Calculated properties

Si3As4O12 [No. 1] | r²SCAN+rVV10 | density ρ 3.51 g/cm³ | atomization energy per atom 5.27 eV/atom
Th4TiGe4MoN14 [No. 8], (201) surface plane | r2SCAN | surface energy γ 1.47 J/m2
V2C [P42/mnm] | r2SCAN | spectral width of the hyperbolic region 0.00 eV | chroma in the L*a*b* color space 3 | lightness in CIE L*a*b* colour space 78 | a* -2 | yellowness (b*) 2 | smallest principal value of ħω_p 3.93 eV
NiB4O7 [No. 216] | r²SCAN+U | computed direct band gap 4.62 eV
YMnFe4 [No. 216], (100) surface plane | r2SCAN | surface energy γ 1.66 J/m2
tI-Na2ZnSn5 | r2SCAN | density ρ 5.15 g/cm³ | E_hull (compound itself excluded from the hull) -11 meV/atom | atomization energy per atom 2.63 eV/atom
ordered Mg0.5Cd0.5In [No. 139] | r²SCAN+rVV10 | G-modulus 10 GPa | E-modulus 28 GPa
Na2Pb2Te3 [No. 166] | r2SCAN | high-frequency dielectric constant 10.67
ScGaAs2 [No. 36] | r2SCAN | enthalpy of formation -0.77 eV/atom
La3S4 [I-43d] | r2SCAN | bulk resistivity at room temperature 359.6 μΩ·cm; vs experiment: resistivity = 350 μΩ cm (cubic, 300 K)
rock-salt ZrC [Fm-3m], spin-orbit: if heavy | r2SCAN | electrical resistivity due to phonon scattering at 300 K in the direction of highest conductivity (r²SCAN plus any spin-orbit coupling correction) 18.22 μΩ·cm | r2SCAN electrical resistivity anisotropy ratio (max/min, including any SOC correction) 1.00 | r2SCAN Ziman electron-phonon resistivity at 77 K, SOC-corrected where applicable 0.92 μΩ·cm | phonon-limited temperature coefficient of resistivity α (300 K) 0.504 % per K | τ_Drude (300 K, r2SCAN, SOC-corrected where applicable) 25.9 fs | unscreened free-carrier plasma energy (r2SCAN meta-GGA, any SOC correction included) 3.22 eV
La2W3O12 [No. 15], temperature: 300 | Boltzmann equation in r²SCAN | 300 K lattice thermal conductivity (LTC) in the lowest-κ direction from r2SCAN Boltzmann transport calculations 1.46 W/m-K | ratio of κL in the most conductive direction to that in the least conductive at 300 K (Boltzmann transport, r²SCAN) 1.28 | average frequency-normalised phonon broadening at 300 K at the r2SCAN level 2.9 % | coherence fraction κC/(κP + κC) at 300 K from r2SCAN BTE calculations 21.52 %
BaCu9Zn4 [No. 140] | r2SCAN | density ρ 7.87 g/cm³ | E_hull (compound itself excluded from the hull) 2 meV/atom | atomization energy per atom 3.17 eV/atom | electronic DOS g(EF) 0.35 per eV per atom
rutile PtO2 [P42/mnm] | r2SCAN | density ρ 11.54 g/cm³ | E_hull (compound itself excluded from the hull) 38 meV/atom | atomization energy per atom 4.37 eV/atom | electronic DOS g(EF) 0.27 per eV per atom; vs experiment: PtO2 (P-3m1): density = 10.2 g/cm³
Ta7W [Pm-3] | revTPSS | enthalpy of formation 0.04 eV/atom
Ni4TaNb4Sb3O24 [P1] | r²SCAN+U | magnetic moment per atom 0.00 μ_B/atom